First-principles data

Formula; Symmetry; Functional; Result
KSbF4; Pmmn; r2SCAN; "energy above the hull (EAH) 0.0 meV per atom; E_coh per atom 3.89 eV atom⁻¹; density ρ 3.71 g/cm3; energy of formation including the spin-orbit interaction -2.734 eV atom⁻¹"
Ca4LaSe8Y3; R-3m, No. 166; r2SCAN+rVV10; "unscreened plasma energy of the conduction electrons 4.17 eV; smallest principal Drude plasma energy ħω_p 3.43 eV; lowest volume plasmon energy Ep 1.95 eV; transparency bandwidth above the plasmon resonance 0.00 eV; solar energy absorption of an opaque layer 56 %; daylight transmission at 10 nm thickness 85 %"
CLa5Te4; I4, No. 79; r2SCAN+rVV10; "ε′(633 nm) 6.0; ε″(633 nm) 4.2"
C22H24O16Sm2; P-1, No. 2; r2SCAN+rVV10; "n(O 2p) per atom summed over filled states 4.8; normalized first moment of the occupied O 2p projected density of states about the VBM -3.19 eV"